DFT results

Sn4Ge3PbSi2 in R3m
functional: vdW-DF3-opt1
remark: doubtful: it includes the strain energy of another functional's geometry
energy of mixing from Sn4Ge3Si3 and Sn4Ge3Pb3 in the R3m structure: 35.02 meV/atom